Calculated properties

Tl2ZnSiTe4 (100) in I-42m, tetragonal, 8.3-Å-thick slab
functional: r²SCAN+SOC
remark: doubtful: it includes the strain energy of another functional's geometry
surface energy per unit area: 0.2 J m⁻²